Computed values

Formula	Case	Method	Remark	Result
clean (110) facet of W	reaction MoO2(acac)2 → MoO(acac)2* + O* (MoO2(acac)2 = bis(acetylacetonato)dioxomolybdenum) at a full inhibitor layer of acetylacetone (enol) (bound by Hacac → C5H7O2* + ½ H2; 2.7 per nm²), A = 1.48 nm², P = 10 Pa	transition-state theory on rev-vdW-DF2//r2SCAN+rVV10	not checked against measurements; from a constrained structure, not a true saddle; other bonds change too; the inhibitors move aside, over an unknown barrier; the top may be a constrained point on the way into the layer; with estimated vibrations	Arrhenius activation energy of the reaction from the adsorbed state at 250 °C 0.99 eV; log10 of the forward rate constant from the adsorbed state (s⁻¹) at 250 °C 2.5; base-10 logarithm of the reverse rate coefficient in s⁻¹ at 250 °C 5.1; log₁₀ of the forward reaction rate per surface site (s⁻¹) at 250 °C, back reaction ignored -5.9
amorphous Al2O3 with 7.2 OH per nm²	reaction O-H* + MoO2(acac)2 → O-MoO2(acac)* + Hacac (MoO2(acac)2 = bis(acetylacetonato)dioxomolybdenum) at a full inhibitor layer of aniline (bound by aniline + OH* → C6H6N* + H2O; 4.5 per nm²), less one molecule per cell,, 1.11 nm² cell, gas at 10 Pa	transition-state theory on HSE06-D3(BJ)//r2SCAN+rVV10	not checked against measurements; a higher saddle may lie on the way; crowded by its periodic images; from a constrained structure, not a true saddle; one patch of a glass that a learned potential made; the slab has a lower form; the top may be a constrained point on the way into the layer; with estimated vibrations	log10 of the forward rate constant from the adsorbed state (s⁻¹) at 250 °C -27.7
β-Si3N4(0001) with 6.0 OH and 6.0 NH per nm², carrying the product of O-H* + Mo(PhEt)2 → O-Mo(PhEt)(PhEt·H)*	reaction Mo(PhEt)(PhEt·H)* + H2 → MoH(PhEt)* + PhEt·H2, 1.50 nm² cell, gas at 10 Pa	transition-state theory on r2SCAN+rVV10	not checked against measurements; a higher saddle may lie on the way; a lower path may exist; the reference surface relaxed to a lower form; the slab has a lower form; the surface rearranged as it relaxed; with estimated vibrations	log10(net TOF / s⁻¹) at 150 °C, without competing reactions -8.6; log10(net TOF / s⁻¹) at 250 °C, without competing reactions -6.3; log10(net TOF / s⁻¹) at 350 °C, without competing reactions -4.8; log10(net TOF / s⁻¹) at 450 °C, without competing reactions -3.7
θ-TaN(0001), with a full layer of NH in the places of the next N	reaction N-H* + Hf(NMe2)4 → N-Hf(NMe2)3* + HNMe2 (Hf(NMe2)4 = tetrakis(dimethylamido)hafnium), cell footprint 0.89 nm²	RPBE//r2SCAN+rVV10	not checked against measurements; a structure isn't fully relaxed; its electronic state is in doubt; the gaseous product is hardly bound there	reaction energy with the products still adsorbed, referenced to the separated reactants 2.60 eV
amorphous HfO2 with 6.7×10¹⁴ OH/cm²	diethylzinc adsorbed, cell footprint 1.19 nm²	rev-vdW-DF2//r2SCAN+rVV10	not checked against measurements; one patch of a glass that a learned potential made	E_ads of the molecule (negative = bound) -0.75 eV
TiN (100), bare	reaction Y(MeCp)3 → C18H20Y* + H* (by C-H scission, with the H going to the surface's N; Y(MeCp)3 = tris(methylcyclopentadienyl)yttrium), cell footprint 1.16 nm²	rev-vdW-DF2//r2SCAN+rVV10	r2SCAN+rVV10 missed its lab check on barriers	activation barrier relative to the adsorbed state 1.13 eV; transition-state level, with the zero of energy at the separated reactants 0.21 eV
clean NiSi(010) (Pnma setting, b the shortest axis)	reaction Ru(EtCp)2 → Ru(EtCp)* + EtCp* (Ru(EtCp)2 = bis(ethylcyclopentadienyl)ruthenium) at a full inhibitor layer of butanethiol (bound by BuSH → C4H9S* + H*; 4.4 per nm²), A = 1.13 nm², P = 10 Pa	transition-state theory on r2SCAN+rVV10	not checked against measurements; a structure isn't fully relaxed; a surface atom is drawn up, over an unknown barrier; from a constrained structure, not a true saddle; other bonds change too; the final products' energy is unknown; the inhibitors move aside, over an unknown barrier; the slab has a lower form; with estimated vibrations	log10(net TOF / s⁻¹) at 150 °C, without competing reactions -69.8; log10(net TOF / s⁻¹) at 250 °C, without competing reactions -56.7; log10(net TOF / s⁻¹) at 350 °C, without competing reactions -47.8
amorphous Ta2O5 with 4.7 OH per nm², carrying the product of O-H* + MoO2Br2 → O-MoO2Br* + HBr	reaction MoO2Br* + H2 → MoHOBr(OH)*, A = 1.27 nm², P = 10 Pa	transition-state theory on r2SCAN+rVV10	not checked against measurements; one patch of a glass that a learned potential made; the precursor's own reaction is doubtful; the product can fall back, so it assumes a further step that takes 1 s; the reference surface relaxed to a lower form; the slab has a lower form; with estimated vibrations	log10(net TOF / s⁻¹) at 150 °C, without competing reactions -18.2; log10(net TOF / s⁻¹) at 250 °C, without competing reactions -17.0; log10(net TOF / s⁻¹) at 350 °C, without competing reactions -16.1; log10(net TOF / s⁻¹) at 450 °C, without competing reactions -15.5
clean (0001) facet of Co	reaction C5H14NSi* → CH3* + C4H11NSi* at a full inhibitor layer of (dimethylamino)trimethylsilane (bound by SiMe3(NMe2) → SiC5H14N* + ½ H2; 2.0 per nm²), cell footprint 1.47 nm²	transition-state theory on rev-vdW-DF2//r2SCAN+rVV10	r2SCAN+rVV10 missed its lab check on layers' densities and losses; faster ways of decomposing weren't searched; the product can fall back, so it assumes a further step that takes 1 s; the products may lie far above their lowest places; with estimated vibrations	log10(net TOF / s⁻¹) at 150 °C, without competing reactions -1.5; log10(net TOF / s⁻¹) at 250 °C, without competing reactions -1.4; log10(net TOF / s⁻¹) at 350 °C, without competing reactions -1.3; log10(net TOF / s⁻¹) at 450 °C, without competing reactions -1.3
bare Ru(0001)	RuO4 adsorbed on a full inhibitor layer of 1-hexyne (bound by BuCCH → C6H9* + ½ H2; 6.3 per nm²), 1.57 nm² cell	rev-vdW-DF2//r2SCAN+rVV10	not checked against measurements; the adsorbed precursor is ionized, so this holds only at about one per cell	E_ads of the molecule (negative = bound) -0.70 eV
Si0.5Ge0.5(100)-(2×1), with one H on each dimer atom	MoOCl4 adsorbed, 1.22 nm² cell	r2SCAN+rVV10	not checked against measurements; an electron probably moves on adsorption; one random arrangement of the alloy	E_ads of the molecule (negative = bound) -0.88 eV
clean (111) facet of Cu	RuO4 adsorbed on a full inhibitor layer of isopropanol (bound by iPrOH → C3H7O* + ½ H2; 3.4 per nm²), less one molecule per cell,, cell footprint 1.48 nm²	transition-state theory on r2SCAN+rVV10	not checked against measurements; the inhibitors move aside, over an unknown barrier; with estimated vibrations	Arrhenius Ea for molecular desorption at 250 °C 3.73 eV; lg(A/s⁻¹) for desorption of the undissociated molecule, T = 250 °C 17.0; base-10 logarithm of the rate constant for desorption of the intact molecule in s⁻¹ at 150 °C -27.5; base-10 logarithm of the rate constant for desorption of the intact molecule in s⁻¹ at 250 °C -19.0; base-10 logarithm of the rate constant for desorption of the intact molecule in s⁻¹ at 350 °C -13.2
Si(100)-(2×1), with one OH and one H on each dimer, and every OH on the same side of the row	reaction O-H* + Ru(tmm)(CO)3 → O-Ru(CO)3(tmm·H)* (Ru(tmm)(CO)3 = tricarbonyl(trimethylenemethane)ruthenium), 1.18 nm² cell	ωB97M-V//r2SCAN+rVV10	r2SCAN+rVV10 missed its lab check on barriers	activation barrier relative to the adsorbed state 1.28 eV; transition-state level, with the zero of energy at the separated reactants 0.68 eV
clean (110) facet of Mo	reaction CoCp2 → C10H9Co* + H* (by C-H scission; CoCp2 = bis(cyclopentadienyl)cobalt), cell footprint 1.12 nm²	r2SCAN+rVV10	not checked against measurements	reaction energy to the adsorbed products relative to the separated reactants (annealed surface) -4.95 eV
amorphous Si2N2O (1.7 NH2/nm², 3.4 OH/nm², 3.4 NH/nm²)	reaction O-[C3H9Si]* + Hf(NMe2)4 → O-Hf(NMe2)3* + [C3H9Si]NMe2 (Hf(NMe2)4 = tetrakis(dimethylamido)hafnium) at a full inhibitor layer of (dimethylamino)trimethylsilane (bound by SiMe3(NMe2) + H* → SiC3H9* + C2H7N; 2.5 per nm²), cell footprint 1.18 nm²	r2SCAN+rVV10	an unconfirmed saddle; one patch of a glass that a learned potential made; the slab has a lower form	reacting Si-N distance at the transition state 2.53 Å; reacting Hf-O distance at the transition state 3.94 Å; reacting Si-O distance at the transition state 1.77 Å; reacting Hf-N distance at the transition state 2.15 Å
amorphous SiO2 with 4.1×10¹⁴ OH/cm²	reaction O-H* + MoCl5 → O-MoCl4* + HCl at a full inhibitor layer of (dimethylamino)dimethyl(octyl)silane (bound by SiMe2(nOct)(NMe2) + H* → SiC10H23* + C2H7N; 2.8 per nm²), less one molecule per cell,, cell footprint 1.45 nm²	r2SCAN+rVV10	one patch of a glass that a learned potential made; the reference layer relaxed to a lower form; the slab has a lower form	reacting H-Cl distance at the transition state 1.57 Å; reacting Mo-O distance at the transition state 1.91 Å; TS O–H distance (reacting, shortest of 3) 0.98 Å; TS O–H distance (reacting, longest of 3) 1.81 Å; reacting Mo-Cl distance at the transition state 2.63 Å
wurtzite CoO(0001) with 5.7 bridging OH per nm² (a model of cobalt's native oxide)	MoO2Cl2 adsorbed on a full inhibitor layer of butylphosphonic acid (bound by BuPO3H2 → PC4H10O3* + H*; 2.8 per nm²), less one molecule per cell,, 1.40 nm² cell	transition-state theory on r2SCAN+rVV10	not checked against measurements; with estimated vibrations	Arrhenius Ea for molecular desorption at 400 °C 2.12 eV; lg(A/s⁻¹) for desorption of the undissociated molecule, T = 400 °C 17.7; base-10 logarithm of the rate constant for desorption of the intact molecule in s⁻¹ at 250 °C -2.7; base-10 logarithm of the rate constant for desorption of the intact molecule in s⁻¹ at 400 °C 1.8; base-10 logarithm of the rate constant for desorption of the intact molecule in s⁻¹ at 550 °C 4.7
a-MoO3 (4.1 OH nm⁻²), modelling the native oxide of molybdenum, bearing the surface product of O-H* + MoOF4 → O-MoOF3* + HF	reaction MoOF3* + H2 → MoHOF2* + HF, cell footprint 1.46 nm²	rev-vdW-DF2//r2SCAN+rVV10	not checked against measurements; one patch of a glass that a learned potential made; the precursor's own reaction is doubtful	ΔEr for non-interacting reactants going to non-interacting products 1.13 eV
amorphous WO3 with 4.1 OH/nm² (model of the native oxide on W)	reaction Mo(PhEt)2 → Mo(PhEt)* + PhEt (Mo(PhEt)2 = bis(ethylbenzene)molybdenum), A = 1.46 nm², P = 10 Pa	transition-state theory on rev-vdW-DF2//r2SCAN+rVV10	this method missed its lab check on sticking probabilities; a lower path may exist; an electron probably moves on adsorption; an upper limit; from a constrained structure, not a true saddle; its electronic state is in doubt; one patch of a glass that a learned potential made; the adsorbed molecule is an ion; with estimated vibrations	Arrhenius activation energy of the reaction from the adsorbed state at 250 °C 1.07 eV; log10 of the forward rate constant from the adsorbed state (s⁻¹) at 250 °C 0.8
H-terminated 4H-SiC(0001) (one H per surface Si atom)	reaction Si-H* + MoCl5 → Si-Cl* + MoHCl4, A = 0.98 nm², P = 10 Pa	transition-state theory on optB88-vdW//r2SCAN+rVV10	r2SCAN+rVV10 missed its lab check on sticking probabilities; on the hexagonally stacked one of this polytype's two terraces	log10(net TOF / s⁻¹) at 150 °C, without competing reactions -12.3; log10(net TOF / s⁻¹) at 250 °C, without competing reactions -10.1; log10(net TOF / s⁻¹) at 350 °C, without competing reactions -8.6; log10(net TOF / s⁻¹) at 450 °C, without competing reactions -7.5
OH-terminated disordered RuO2 layer on Ru(0001) at 3.8 OH/nm², modelling native ruthenium oxide	reaction O-[C4H12NSi]* + Hf(NMe2)4 → O-Hf(NMe2)3* + [C4H12NSi]NMe2 (Hf(NMe2)4 = tetrakis(dimethylamido)hafnium) at a full inhibitor layer of bis(dimethylamino)dimethylsilane (bound by SiMe2(NMe2)2 + H* → SiC4H12N* + C2H7N; 1.9 per nm²), A = 1.57 nm², P = 10 Pa	transition-state theory on optB88-vdW//r2SCAN+rVV10	not checked against measurements; from a constrained structure, not a true saddle; its electronic state is in doubt; one patch of a glass that a learned potential made; with estimated vibrations	log10 of the forward rate constant from the adsorbed state (s⁻¹) at 250 °C 0.2